Simulation summary

GGA-PBEsol gives AlB4N4P (R3m) a N(E) within ~0.4 eV of EF of 0.037 states/eV per atom.

r2SCAN+rVV10 predicts that CaF2-type nickel disilicide has a N(E) within ~0.4 eV of EF of 0.267 states/eV per atom.